the reaction CNC(CH2)NC* → CH2CNC* + CN* on Ru(0001) precovered with 9.8 O per nm², 1.02 nm² cell
functional: rev-vdW-DF2
C-N distance in the transition state (breaking bond): 2.31 Å
magnitude of the transition state's imaginary frequency (rigid slab): 204 cm-1
net Bader charge on the adsorbate in the transition state: -0.54 e
zero-point correction to the forward barrier: -0.10 eV

the reaction CH2NH2* → CH2* + NH2* on Hf/N-terminated HfN(100)
functional: rev-vdW-DF2
remark: the program warned about an electronic state
C-N distance in the transition state (breaking bond): 2.35 Å
magnitude of the transition state's imaginary frequency (rigid slab): 332 cm-1
net Bader charge on the adsorbate in the transition state: -1.00 e
zero-point correction to the forward barrier: -0.18 eV

CH<sub>2</sub>C(CH)N* → CH<sub>2</sub>CCH* + N* on the Al-terminated θ-CuAl<sub>2</sub>(001) surface
functional: rev-vdW-DF2
C-N distance in the transition state (breaking bond): 2.07 Å
magnitude of the transition state's imaginary frequency (rigid slab): 441 cm-1
net Bader charge on the adsorbate in the transition state: -3.10 e
zero-point correction to the forward barrier: -0.09 eV

CH<sub>3</sub>NH* → CH<sub>3</sub>* + NH* on TaN(10-11) (ε phase, N-term.)
functional: rev-vdW-DF2
C-N distance in the transition state (breaking bond): 1.92 Å
magnitude of the transition state's imaginary frequency (rigid slab): 667 cm-1
net Bader charge on the adsorbate in the transition state: -0.79 e
zero-point correction to the forward barrier: -0.13 eV